Simulation summary

With LDA, we obtain for Ni$_{8}$Zn$_{3}$Hg$_{3}$Ge$_{2}$ (Amm2) an electronic DOS in a window of about ±0.4 eV centered on the Fermi energy of 0.577 states/eV per atom.
With HISS, we obtain for the neutral B interstitial (B$_{i}$) in Zr$_{3}$Pt$_{2}$PdZn$_{3}$ (P31m) (27-atom cell) an electronic DOS in a window of about ±0.4 eV centered on the Fermi energy of 0.420 states/eV per atom.
Calculations on AgAl$_{4}$ (I4/mmm) with r2SCAN yield a unit-cell parameter a of 2.868 Å, a lattice constant c of 19.60 Å, a mass per unit volume of 4.447 g/cm³, an average nearest-neighbour interatomic distance of 2.813 Å and a minimum nearest-neighbour distance of 2.802 Å.
Calculations on Zr on the Hf site (Zr$_{Hf}$) in HfTaC$_{2}$ (R-3m) (1 in 7) with PBEsol yield an electronic DOS in a window of about ±0.4 eV centered on the Fermi energy of 0.268 states/eV per atom.
With PBEsol+D3(BJ), we obtain for AlGaPSb (Pm) an enthalpy of mixing ΔH$_{mix}$ from the Pmn21 end members Ga$_{2}$PSb and Al$_{2}$PSb of 2.662 meV/atom.
With r2SCAN+SOC, we obtain for TiIrAu (C2/m) an electronic DOS in a window of about ±0.2 eV centered on the Fermi energy of 0.546 states/eV per atom.
Calculations on a (110)-oriented surface of Mn$_{2}$Ag$_{2}$AsS$_{6}$ (C2/m) (5.1 Å film) with HSE06 (remark: not the ground state) yield a maximum local spin moment of 3.968 μB.
Calculations on a 2D sheet of GeSb$_{2}$Te$_{4}$ (R3m) (2 layers) with LDA (remark: doubtful) yield a WF of 5.26 eV.